DFT results

Nb7W (I4/mmm), (114) surface; r²SCAN (remark: on (114), O next to Nb and W, H to Nb); energy of dissociatively adsorbed H2O with adjacent fragments, using the r²SCAN functional: -2.86 eV
HoNiGa2 (Cmcm), (010)-oriented surface, non-spin-polarized; r²SCAN; surface energy γ: 1.3 J/m^2
Mn3Ru13 (Amm2); r²SCAN; crystal density: 11.32 g cm⁻³; formation energy with respect to competing phases: 100 meV atom⁻¹; cohesive energy: 5.67 eV per atom; N(EF): 0.90 per eV per atom
Sc2TiO5 (Cmc21), Al on Ti's site; the study of a defect (r²SCAN, against HSE06's band edges); formation energy of the defect with the Fermi level at mid-gap, under growth conditions that favour it: 0.86 eV
SrCaAl4O8 (Imm2); r²SCAN; modulus of elasticity in shear: 54 GPa; Young's modulus of elasticity: 137 GPa
Hf5Te4 (I4/m), (110)-oriented surface; r²SCAN; r²SCAN adsorption energy E_ads of molecularly adsorbed H2O: -0.78 eV
Mg2SnSe4 (Pnma); HSE; theoretical smallest direct band-gap energy Eg,dir: 2.37 eV
BiScSe3 (P21/m), neutral missing Bi atom; r²SCAN+rVV10; vacancy-induced Δμ_tot: 0.00 μB
KMg4(PO4)3 (Pnnm); r²SCAN; ΔHf: -2.8 eV per atom
Bi31MnO32Se16 (P4mm); r²SCAN; crystal density: 9.28 g cm⁻³; formation energy with respect to competing phases: 11 meV atom⁻¹; cohesive energy: 3.63 eV per atom
MgCdS2 (P-4m2), substitutional N on the S site; the study of a defect (r²SCAN, against HSE06's band edges); formation energy of the defect with the Fermi level at mid-gap, under growth conditions that favour it: 2.75 eV
Na3Au2Sn (Fmm2); r²SCAN; theoretical band gap Eg: 0.0 eV
Sc3InN2 (P63/mmc); the RPA on formation and cohesion (on r²SCAN's orbitals); atomisation energy per atom within the random phase approximation (RPA): 5.51 eV per atom
RhH2 (Fm-3m); RPA on RPBE's orbitals, for r²SCAN's lowest face; surface formation energy calculated within the random-phase approximation (RPA): 1.03 J/m^2
Ni2HfSb (P63/mmc); r²SCAN+rVV10; net spin moment: 0.0 μB/atom
V2InC (P63/mmc); r²SCAN; theoretical band gap Eg: 0.0 eV